Calculated properties

Task: estimate the r2SCAN meta-GGA result for an O atom (bonded to 2 In and 2 Zn; 3.76 Å from the defect) at interstitial H (charge -1; as H on metal; nearest metals In at 1.9 Å, Zn at 1.9 Å, In at 2.3 Å, Ga at 3.1 Å and In at 3.3 Å) in underdense amorphous InGaZnO4 of density 4.75 g/cm³ (remark: such values missed their lab check; a learned potential made the glass; usually not the lowest form at this charge; includes a lasting rearrangement of the glass; the sign means little, as η is near 1).
Answer: quadrupole coupling C_Q of ¹⁷O -3.04 MHz and field-gradient asymmetry η 0.93

Q: What does HSE06 on r2SCAN geometries give for an O atom (bonded to 4 Zn; 2.79 Å from the defect) at an O vacancy (charge 0; the missing O was bonded to 1 In and 3 Zn; nearest metals Zn at 1.6 Å, Zn at 1.7 Å, In at 2.2 Å, Zn at 2.6 Å and Zn at 3.1 Å) in amorphous indium-zinc oxide (1:5 In:Zn) (remark: such values missed their lab check; a learned potential made the glass)?
A: The quadrupole coupling C_Q of ¹⁷O is 1.55 MHz.

Task: estimate the r2SCAN meta-GGA result for an O atom (bonded to 2 In and 2 Ga; to 2 In and 1 Ga without the defect; 3.05 Å from the defect) at an O vacancy holding two H (charge +2; as one H on metal and a hydroxyl; the missing O was bonded to 2 In, 1 Ga and 1 Zn; nearest metals Zn at 2.0 Å, Ga at 2.1 Å, In at 2.5 Å, In at 2.9 Å and Ga at 3.2 Å) in amorphous In-Ga-Zn oxide (In:Ga:Zn = 1:2:1) (remark: such values missed their lab check; a learned potential made the glass).
Answer: quadrupole coupling C_Q of ¹⁷O -3.46 MHz and field-gradient asymmetry η 0.23

Task: estimate the HSE06 on r2SCAN geometries result for an O atom (bonded to 1 Ga and 2 Zn at 1.80 to 1.97 Å) in amorphous In-Ga-Zn oxide (In:Ga:Zn = 1:3:2) (defect-free, quenched sample 2) (remark: such values missed their lab check; a learned potential made the glass; the sign means little, as η is near 1).
Answer: quadrupole coupling C_Q of ¹⁷O -4.36 MHz

Task: estimate the LAK on r2SCAN geometries result for an O atom (bonded to 2 In and 2 Ga at 1.89 to 2.57 Å) in amorphous In-Ga-Zn-O (In:Ga:Zn = 2:2:1) (defect-free, quenched sample 2) (remark: such values missed their lab check; a learned potential made the glass).
Answer: quadrupole coupling C_Q of ¹⁷O -2.86 MHz

Q: What does r2SCAN meta-GGA give for an O atom (bonded to 1 In, 1 Ga and 1 Zn; 3.21 Å from the defect) at an O vacancy holding one H (charge -1; as H on metal; the missing O was bonded to 2 Ga and 1 Zn; nearest metals Ga at 1.8 Å, Zn at 1.9 Å, Ga at 2.7 Å, Ga at 3.1 Å and Ga at 3.4 Å) in amorphous In-Ga-Zn-O (In:Ga:Zn = 1:1:4) (remark: such values missed their lab check; a learned potential made the glass; it may ionize in a larger cell; metals trap two of the electrons, and in HSE06 such forms are almost never as stable as charge +1)?
A: The quadrupole coupling C_Q of ¹⁷O is 5.31 MHz and the field-gradient asymmetry η is 0.05.

Q: What does LAK on r2SCAN geometries give for an O atom (bonded to 1 In, 1 Ga and 1 Zn; 3.50 Å from the defect) at an O vacancy (charge +2; the missing O was bonded to 2 In and 2 Zn; nearest metals Zn at 2.1 Å, In at 2.1 Å, In at 2.5 Å, Zn at 2.7 Å and Zn at 3.3 Å) in amorphous In-Ga-Zn-O (In:Ga:Zn = 1:1:2) (remark: such values missed their lab check; a learned potential made the glass)?
A: The quadrupole coupling C_Q of ¹⁷O is 4.57 MHz.

Q: What does r2SCAN with semicore states give for an O atom (bonded to 3 In and 1 Ga at 1.85 to 2.42 Å) in amorphous indium-gallium oxide (1:1 In:Ga) (defect-free, quenched sample 3) (remark: such values missed their lab check; a learned potential made the glass)?
A: The quadrupole coupling C_Q of ¹⁷O is 2.88 MHz.

Task: estimate the HSE06 on r2SCAN geometries result for an O atom (bonded to 3 In and 1 Zn; 3.21 Å from the defect) at an O vacancy holding one H (charge +1; as H on metal; the missing O was bonded to 3 In and 1 Zn; nearest metals Zn at 1.9 Å, In at 2.2 Å, In at 2.4 Å, In at 2.6 Å and In at 3.5 Å) in amorphous In-Ga-Zn oxide (In:Ga:Zn = 2:1:1) (remark: such values missed their lab check; a learned potential made the glass; the sign means little, as η is near 1).
Answer: quadrupole coupling C_Q of ¹⁷O -2.65 MHz

Q: What does LAK on r2SCAN geometries give for an O atom (bonded to 3 In and 1 Ga; 2.65 Å from the defect) at an O vacancy (charge +2; the missing O was bonded to 3 In; nearest metals In at 2.4 Å, In at 2.6 Å, In at 2.9 Å, In at 2.9 Å and Zn at 3.2 Å) in amorphous In-Ga-Zn oxide (In:Ga:Zn = 10:1:1) (remark: such values missed their lab check; a learned potential made the glass)?
A: The quadrupole coupling C_Q of ¹⁷O is 3.50 MHz.

Task: estimate the HSE06 on r2SCAN geometries result for an O atom (bonded to 2 In and 1 Zn; 3.54 Å from the defect) at an O vacancy (charge 0; the missing O was bonded to 1 In, 2 Ga and 1 Zn; nearest metals Ga at 1.5 Å, In at 1.9 Å, Zn at 2.0 Å, Ga at 2.4 Å and In at 3.2 Å) in amorphous In-Ga-Zn-O (In:Ga:Zn = 2:1:3) (remark: such values missed their lab check; a learned potential made the glass).
Answer: quadrupole coupling C_Q of ¹⁷O -4.50 MHz

Q: What does r2SCAN meta-GGA give for an O atom (bonded to 3 In; 2.76 Å from the defect) at interstitial H (charge -1; as H on metal; nearest metals In at 1.8 Å, In at 2.1 Å, Zn at 2.5 Å, Ga at 2.5 Å and Zn at 3.2 Å) in amorphous In-Ga-Zn oxide (In:Ga:Zn = 4:2:3) (remark: such values missed their lab check; a learned potential made the glass; usually not the lowest form at this charge)?
A: The quadrupole coupling C_Q of ¹⁷O is 4.57 MHz and the field-gradient asymmetry η is 0.30.

Q: What does HSE06 on r2SCAN geometries give for an O atom (bonded to 4 Zn at 1.90 to 2.06 Å) in amorphous indium-zinc oxide (1:3 In:Zn) (defect-free, quenched sample 3) (remark: such values missed their lab check; a learned potential made the glass)?
A: The quadrupole coupling C_Q of ¹⁷O is -2.47 MHz.

Q: What does r2SCAN meta-GGA give for an O atom (bonded to 3 Ga; to 4 Ga without the defect; 3.52 Å from the defect) at interstitial H (charge -1; as a hydroxyl; nearest metals Ga at 2.0 Å, Ga at 2.5 Å, Ga at 2.5 Å, Ga at 3.1 Å and Ga at 3.7 Å) in amorphous Ga2O3 (remark: such values missed their lab check; a learned potential made the glass; metals trap two of the electrons, and in HSE06 such forms are almost never as stable as charge +1)?
A: The quadrupole coupling C_Q of ¹⁷O is 3.89 MHz and the field-gradient asymmetry η is 0.70.

Q: What does r2SCAN meta-GGA give for an O atom (bonded to 2 In and 1 Ga; 3.26 Å from the defect) at interstitial H (charge +1; as a hydroxyl; nearest metals Zn at 2.4 Å, In at 2.6 Å, Ga at 2.6 Å, In at 2.8 Å and In at 3.1 Å) in amorphous In-Ga-Zn-O (In:Ga:Zn = 5:1:3) (remark: such values missed their lab check; a learned potential made the glass)?
A: The quadrupole coupling C_Q of ¹⁷O is 4.36 MHz and the field-gradient asymmetry η is 0.30.

Task: estimate the LAK on r2SCAN geometries result for an O atom (bonded to 4 In at 2.10 to 2.26 Å) in amorphous In-Ga-Zn-O (In:Ga:Zn = 3:2:1) (defect-free, quenched sample 2) (remark: such values missed their lab check; a learned potential made the glass).
Answer: quadrupole coupling C_Q of ¹⁷O 2.56 MHz